Computed values

At the DFT-PBEsol level, ScPtBi (space group F-43m) shows a frequency of the highest optical mode at Γ in the computed cell of 226.1 cm^-1.
According to DFT-PBEsol, D019 Mg₃Sn (remark: without LO-TO splitting) has a maximum zone-center phonon frequency (no LO-TO splitting) of 250 cm^-1.
According to DFT-PBE, the (0001) surface of alpha-quartz GeO2 (space group P3221) (7.7 Å film) has an electron affinity χ of 5.67 eV.
According to rVV10, MnP-type zirconium monotelluride has a ΔHf of -0.78 eV/atom.
According to DFT-PBEsol, the (100) surface of tetragonal Ge₃Si₂Sn (space group No. 119) (6.1 Å slab, dangling bonds saturated with H) has an electron affinity χ of 3.48 eV.
According to r2SCAN+rVV10, the (11-20) surface of Pb2SSe (space group R-3m) (8.6 Å film) (remark: doubtful: it includes the strain energy of another functional's geometry) has a surface energy of 0.46 J/m².
According to DFT-PBE, chalcopyrite LiInTe2 (space group I-42d) has a volume per atom of 33.9 Å³ per atom.
According to DFT-PBEsol, Pb on the Sn site (site 3 of 6) in trigonal AuCuSn₂ (space group No. 156) (with 16.7% lead) has a density of electronic states g(E) within roughly 0.4 eV on either side of the Fermi level of 0.335 states/eV per atom.
At the PBEsol+D3(BJ) level, a sheet of Ga4TeSe3 (space group P2/m) (2 layers) shows a valence band maximum below the vacuum level of 5.25 eV.
At the DFT-PBE level, the (110) surface of zinc-blende GeSi (space group No. 216) (5.9 Å slab, dangling bonds saturated with H) shows an electron affinity χ of 3.20 eV.
At the DFT-PBEsol level, a 2D sheet of Cl₄HfN₄Sn₂Zr shows an E_mix (reference: ZrSnN₂Cl₂ and HfSnN₂Cl₂ sheets of the same type) of 0.170 meV atom⁻¹.
At the DFT-PBEsol level, triclinic Ge₂O₈SiSn (space group No. 1) shows a CBM effective mass of 0.58 m_e.